DFT results

crystal & space group & system & method & remark & enthalpy of formation [eV per atom] \\
\hline
Ga$_{6}$AsSb$_{5}$ & Pmm2 & - & PET-OMat-S (machine-learned potential) & - & -0.16 \\
ScWN$_{3}$ & C2/m & - & HSE06 & - & -0.95 \\
SrPd2O6 & P-31m & - & PBEsol & doubtful: two programs disagree under PBEsol & -0.94 \\
MoIr$_{3}$Pt$_{4}$ & I4/mmm & - & WC & doubtful: it includes the strain energy of another functional's geometry & -0.05 \\
Sr$_{2}$MgS$_{3}$ & P-3m1 & - & r2SCAN & - & -2.13 \\
Pb$_{4}$CdS$_{3}$Se$_{2}$ & I4mm & - & r2SCAN & - & -0.66 \\
TaWN2 & P-3m1 & - & revTPSS & - & -0.60 \\
HgHF & P4/nmm & - & r2SCAN & - & -0.40 \\
Co$_{6}$N & P-31m & spins ferromagnetic & RPA@PBEsol & doubtful: it includes the strain energy of another functional's geometry & 0.14 \\
Hf$_{3}$Sb$_{4}$ & I4/mmm & - & HSE06 & doubtful: it includes the strain energy of another functional's geometry & -0.50 \\
KAuH3 & I4/mmm & - & MS1 & - & -0.23 \\
Zr$_{2}$Ru$_{3}$NiSi$_{2}$Ge & Amm2 & - & vdW-DF2 & doubtful: it includes the strain energy of another functional's geometry & -0.37 \\